[r²SCAN+rVV10] triclinic Ga2KI3Br4 (P-1): density = 4.03 g/cm³, energy above competing phases = 16 meV/atom, cohesive energy = 2.74 eV/atom